According to r2SCAN+rVV10, the etch step *RuOF2 + *F → RuOF3(g) (the Ru is an adatom, and takes F from the terrace) on Ru(0001) with 8.9×10¹⁴ cm⁻² F adsorbed on the terrace (1.01 nm² cell) has a Ru-F separation at the saddle point (bond formed in the reaction) of 2.36 angstrom, an interatomic Ru-F distance in the activated complex (bond cleaved by the reaction) of 2.02 angstrom and a lower-bound estimate of the imaginary harmonic frequency at the transition state of 120 cm^-1.